DFT results

- white tin (tin), under uniaxial strain of -2.4% in the [110] direction: GFN1-xTB (tight binding) energy relative to the unstrained cell 3.097 meV/atom, uniaxial stress, positive in tension -1.806 GPa
- MnBi$_2$Te$_4$, two-dimensional crystal, biaxial in-plane strain ε = +0.8%: SevenNet-0 (machine-learned potential) energy relative to the unstrained cell 0.674 meV/atom, mean in-plane stress, positive in tension 0.574 N/m
- Na2O (space group Fm-3m), +2.4% biaxial strain in the (110) plane: PBEsol energy relative to the unstrained cell 4.472 meV/atom, mean in-plane stress, positive in tension 2.163 GPa
- wurtzite CdSe (space group P63mc), +2.25% shear strain between [11-20] and [1-100]: PET-OMat-S (machine-learned potential) energy relative to the unstrained cell 0.702 meV/atom, shear stress 0.336 GPa
- eta-AuSn$_4$ (space group Ccce, orthorhombic), under biaxial strain of -2.25% in the (001) plane: r²SCAN (remark: doubtful) energy relative to the unstrained cell 9.003 meV/atom
- cubic MgPb$_2$TeO$_6$, (001) in-plane biaxial strain of +1.5%, no out-of-plane cell relaxation: PET-OMAD-S (machine-learned potential) energy relative to the unstrained cell 5.159 meV/atom, mean in-plane stress, positive in tension 4.056 GPa
- FeNiB$_2$ (space group Pmc2$_1$, orthorhombic), under uniaxial strain of +1.6% in the [010] direction: PET-OMat-S (machine-learned potential) energy relative to the unstrained cell 2.032 meV/atom, uniaxial stress, positive in tension 5.082 GPa
- CdZn3S4 (space group P3m1), +1.5% biaxial strain in the (10-10) plane: r2SCAN+D4 energy relative to the unstrained cell 3.699 meV/atom, mean in-plane stress, positive in tension 1.887 GPa
- A15 Nb$_3$Sb, (001) in-plane biaxial strain of -3.6%, no out-of-plane cell relaxation: CHGNet 0.3.0 (machine-learned potential) energy relative to the unstrained cell 59.17 meV/atom, mean in-plane stress, positive in tension -16.05 GPa
- CdZn$_5$O$_6$ (space group Cm, monoclinic), (100) in-plane biaxial strain of +2.4%, no out-of-plane cell relaxation: PET-OMAD-S (machine-learned potential) energy relative to the unstrained cell 12.66 meV/atom, mean in-plane stress, positive in tension 6.498 GPa
- ordered Zr$_{0.5}$Ti$_{0.5}$O$_2$ (space group I-4m2, tetragonal), (001) in-plane biaxial strain of +2%, no out-of-plane cell relaxation: PBEsol energy relative to the unstrained cell 13.09 meV/atom, mean in-plane stress, positive in tension 8.227 GPa
- Mg$_2$AsCl (space group P3m1, trigonal), under biaxial strain of -1.2% in the (0001) plane: MACE-MPA-0+D3(BJ) (machine-learned potential) energy relative to the unstrained cell 2.204 meV/atom, mean in-plane stress, positive in tension -1.321 GPa
- Na$_4$B$_2$O$_5$ (space group C2/c, monoclinic), under biaxial strain of +1% in the (100) plane: PET-MAD-S 1.6 (machine-learned potential) energy relative to the unstrained cell 0.621 meV/atom, mean in-plane stress, positive in tension 0.864 GPa
- Na2Sb2TeSe3 (space group Pm), -3% biaxial strain in the (001) plane: PET-OMat-S (machine-learned potential) energy relative to the unstrained cell 11.45 meV/atom, mean in-plane stress, positive in tension -2.218 GPa
- In3AlO6 (space group R3), +0.75% uniaxial strain along [1-100]: SevenNet-0 (machine-learned potential) energy relative to the unstrained cell 0.387 meV/atom, uniaxial stress, positive in tension 1.373 GPa
- FePd (iron palladium) (space group P6$_3$/mmc, hexagonal), applied [1-100]–[0001] shear of +5.4%: MEAM (force field) energy relative to the unstrained cell 3.583 meV/atom, shear stress 1.709 GPa